Calculated properties

Within ωB97M-V//ωB97X-D3(BJ), the gas-phase dissociation SiMe2(OH)⁻ → SiMe(OH)⁻ + CH3 (remark: not checked against measurements) is found to have a dissociation energy at 0 K of 3.17 eV.
Within r2SCAN on r2SCAN+rVV10 geometries, 2H-WS2 (P63/mmc) with As on 1.56% of the S sites (5.7×10²⁰ cm⁻³) (bulk layered crystal, periodic array of neutral dopants, at the undoped r2SCAN+rVV10 lattice) (remark: not checked against measurements) is found to have a spin–orbit coupling (SOC) contribution to the depth of EF below the valence band top for the pure host with rigid bands at the same hole density of -0.001 eV.
A Sn interstitial in diamond cubic Si (in the lowest form on its migration path) was studied in PBEsol (remark: the same calculation in r2SCAN missed its lab check), where its lowest principal value of the elastic dipole tensor for q = +2, EF = E_VBM (positive = expansive) equals 12.0 eV, its middle principal elastic dipole moment at charge +2, Fermi level at VBM (sign convention: positive expands the crystal) equals 14.0 eV and its maximum eigenvalue of the elastic dipole tensor Pij for q = +2 and EF = E_VBM (positive = expansive) equals 14.3 eV.
Within r2SCAN+rVV10, a free-standing (100) slab of antipolar orthorhombic (Pbca) ZrO2 with 6 cation layers (indexed on a 10.1 × 5.3 × 5.1 Å cell, with 1 × (O replaced by NH) on each face per 27 Å² cell) (remark: the same calculation in HSE06 missed its lab check; sensitive to the arrangement of H; the k-mesh can miss a band edge) is found to have an IP (bulk VBM, average of both sides) of 6.93 eV.
C2H4 adsorbed on the α-cristobalite SiO2 (101) surface (4.9 single silanols nm⁻²) (coverage 0.61 per nm², intact) was studied in r2SCAN+rVV10 (remark: this method missed its lab check), where its adsorption energy (negative if bound) equals -0.34 eV.
An O atom (bonded to 2 In and 2 Zn; 3.98 Å from the defect) at interstitial H (charge -1; as a hydroxyl; nearest metals Zn at 2.4 Å, Zn at 2.5 Å, Ga at 2.5 Å, Ga at 2.5 Å and In at 2.8 Å) in amorphous InGaZnO4 was studied in LAK on r2SCAN geometries (remark: such values missed their lab check; a learned potential made the glass; metals trap two of the electrons, and in HSE06 such forms are almost never as stable as charge +1), where its ¹⁷O C_Q equals 3.22 MHz.
interstitial Al in amorphous GeO2 (charge +2, Fermi level at mid-gap, mean over cells' lowest sites) was studied in r2SCAN+rVV10 on r2SCAN geometries (remark: not checked against measurements; a learned potential made the glass), where its E_sol vs. bulk Al equals -2.93 eV and its solution energy relative to a free Al atom equals -6.67 eV.
Within r2SCAN, an In atom (neighbours O at 2.03, 2.10, 2.11 and 2.13 Å; nearest metal Zn at 2.99 Å; 2.29 Å from the defect) at an O vacancy (charge +1; the missing O was bonded to 3 In; nearest metals In at 2.1 Å, In at 2.3 Å, In at 3.0 Å, Zn at 3.4 Å and Zn at 3.4 Å) in amorphous In-Ga-Zn oxide (In:Ga:Zn = 3:1:2) (remark: a learned potential made the glass; it may ionize in a larger cell; this form is never the stable one in HSE06) is found to have an integrated s spin density within the atom's PAW sphere of 0.015 electrons, a np↑ − np↓ within the atomic PAW sphere of 0.007 electrons and a net spin of d character in the atom's projector augmented-wave sphere of 0.005 electrons.
ScAl in Pm-3m (stoichiometric crystal) was studied in RPBE + transition-state theory with r2SCAN vibrations (remark: the same calculation in r2SCAN missed its lab check on diffusion in compounds; a lower path may exist), where its local Arrhenius slope at 300 °C, as an activation energy, of the net-transport (not tracer) diffusivity of Sc equals 1.95 eV, its log₁₀(D / cm² s⁻¹) for net Sc transport at 100 °C (non-tracer) equals -27.4, its log₁₀(D / cm² s⁻¹) for net Sc transport at 300 °C (non-tracer) equals -18.1 and its log₁₀(D / cm² s⁻¹) for net Sc transport at 400 °C (non-tracer) equals -15.6.
Within ωB97X-D3(BJ), gaseous OsMe3⁻ (singlet, anion of: trimethylosmium) is found to have a q_Hirshfeld(Os) of -0.13 e and a charge per CH3 ligand (Hirshfeld) of -0.29 e.
gaseous [(AlH3)2]⁻ (doublet, rearranged, anion of: aluminium trihydride dimer) was studied in ωB97X-D3(BJ), where its E_ZPE equals 1.082 eV, its lowest harmonic wavenumber ν̃_min equals 15 cm⁻¹ and its highest harmonic frequency equals 1859 cm⁻¹.
Mo replacing B in Al7BN8 in Cm (an ordered alloy) was studied in HSE06 (remark: a charge may not be stable; the carriers may be the host's own), where its minimum stable charge state equals -3 e.
An ordered monolayer of the carboxylic acid C13H26O2 (R-COOH → RCOO* + ½ H2, R = dodecyl) on bare Mo(110) (4.09 molecules per nm², 2 per cell) was studied in rev-vdW-DF2 (remark: not checked against measurements; a carboxylate has bent over, and binds through its carbon too), where its ΔE_rxn per molecule (vs uncoated surface + gas, negative if favourable) equals -3.25 eV and its area-normalised energy of reaction between the uncoated substrate and the vapour (negative when exothermic) equals -13.3 eV/nm².
Within r2SCAN+rVV10, layered hexagonal (held flat) Al0.75Sc0.25N with La on 8.33% of the cation sites (clamped to the wurtzite phase's (0001) plane at -1% biaxial strain, one quasi-random Al32Sc12La4N48 cell) is found to have an average volume per cation of 22.05 Å³, a lattice parameter ratio c/a of 1.471 and a mean of the two in-plane normal stresses (positive in tension) of -27.6 GPa.
Within transition-state theory on r2SCAN+rVV10, tricarbonyl(trimethylenemethane)ruthenium adsorbed on a full inhibitor layer of butanethiol (bound by BuSH → C4H9S* + ½ H2; 5.7 per nm²), less one molecule per cell, on bare Ru(0001) (1.57 nm² cell) (remark: not checked against measurements; the adsorbed precursor has a lower state, perhaps behind a barrier; with estimated vibrations) is found to have a log10(k_des/s⁻¹) for molecular desorption at 150 °C of 12.7.
Within r2SCAN, LaPd2Sb2 in P4/nmm (r2SCAN structure) is found to have a ballistic conductance per unit area across the (001) plane of 0.251 ×10¹⁵ S/m², a ballistic conductance per unit area across the (100) plane of 0.390 ×10¹⁵ S/m², a ballistic conductance per unit area across the (110) plane of 0.376 ×10¹⁵ S/m², a ballistic conductance per unit area across the (101) plane of 0.380 ×10¹⁵ S/m² and a ballistic conductance per unit area across the (111) plane of 0.369 ×10¹⁵ S/m².
Within ωB97M-V//r2SCAN+rVV10, the reaction Hf* + 4 Hhfac(g) → Hf vacancy holding 4 H + Hf(hfac)4(g) at a top Hf atom (originally bonded to 6 O) on bare monoclinic HfO2(-111) (1.31 nm² cell) (remark: r2SCAN+rVV10 missed its lab check on which materials etch) is found to have an overall reaction energy per atom removed of -3.19 eV.
Within optB88-vdW//rev-vdW-DF2, the conversion of gaseous RhH(CO)4 + 9/2 O3 into solid rhodium and the gaseous by-products 4 CO2 + 9/2 O2 + 1/2 H2O (remark: this method missed its lab check, putting depositions too far uphill) is found to have a ZPE-uncorrected reaction energy (electronic energies only) of -17.75 eV, a Gibbs free energy change at 200 °C for gaseous reactants and products each at 1 bar of -19.45 eV, a Gibbs free energy change at 300 °C for gaseous reactants and products each at 1 bar of -19.85 eV and a Gibbs free energy change at 400 °C for gaseous reactants and products each at 1 bar of -20.24 eV.
Ir(cyclo[C(CH2)CHCHCHCH])(cod) adsorbed on Ir(211) (cod: 1,5-cyclooctadiene) was studied in RPBE//rev-vdW-DF2 (remark: the same calculation in rev-vdW-DF2 missed its lab check), where its reaction energy of formation from solid iridium, gaseous CH4 and gaseous H2 equals 15.60 eV.
Within HSE06 (partly with r2SCAN force constants) + T-matrix and Boltzmann transport, As replacing Ga in wurtzite GaN (neutral, 1e20 defects/cm³) (remark: the same calculation in r2SCAN missed its lab check) is found to have an in-plane (⊥ c) lattice thermal conductivity at 300 K of 122 W/(m·K) and a κL ∥ c at 300 K of 107 W/(m·K).
Within detailed balance with unit sticking on rev-vdW-DF2, CH3NCH2 adsorbed on Si/Ti-terminated Ti5Si3(0001) (remark: this method missed its lab check on binding energies; the program warned about an electronic state) is found to have a log10 of the thermal desorption rate constant k_des in s⁻¹ at 200 °C of -12.1, a log10 of the thermal desorption rate constant k_des in s⁻¹ at 300 °C of -6.9 and a log10 of the thermal desorption rate constant k_des in s⁻¹ at 400 °C of -3.2.
Within PBEsol, randomly placed S atoms on Al sites in RuAl in Pm-3m (11.8 per 100 lattice sites, or 24% of the Al sites) is found to have a ρ of 8.22 g/cm³ and a relative volume difference from the pristine crystal with the same number of sites (uncertain by 0.5 percentage points or more) of -1.0 %.
the Σ59 (553)[1-10] symmetric tilt grain boundary in rock-salt ZrN was studied in r2SCAN, where its d_min(N-N) equals 2.60 angstrom, its minimum N–Zr separation equals 2.10 angstrom and its d_min(Zr-Zr) equals 2.93 angstrom.
Within ωB97M-V/SMD//B3LYP-D4, the oxidation of the Ge–Si bond in the SiGe cluster model GeHF2-SiH3 by H2O2 in aqueous solution (3 further explicit waters, etchant at 1 mol/L, multistep oxidation) (remark: this method missed its lab check; in ωB97M-V/SMD it lies below a neighboring minimum, so is no barrier from that side) is found to have a first transition-state free energy with respect to infinitely separated reactants (silicon–oxygen bond formation and hydrogen transfer, 25 °C) of 44.8 kJ mol⁻¹ and a free-energy change from the separated reactants to the second transition state (Ge–Si bond scission accompanied by hydrogen transfer) at 25 °C of 44.5 kJ mol⁻¹.